DFT results

Task: estimate the HSE06 on r²SCAN geometries result for an H atom (neighbours Ga at 1.74 Å (which has 4 O), Ga at 1.76 Å (4 O); nearest O at 2.35 and 2.40 Å) at interstitial H (charge -1; as H on metal; nearest metals Ga at 1.7 Å, Ga at 1.8 Å, In at 2.7 Å, Zn at 3.0 Å and Ga at 3.3 Å) in amorphous In-Ga-Zn oxide (In:Ga:Zn = 2:1:2) (remark: such values missed their lab check, which had only other elements; a learned potential made the glass; usually not the lowest form at this charge).
Answer: ²H quadrupole coupling C_Q (eQV_zz/h) -0.046 MHz and EFG tensor asymmetry 0.87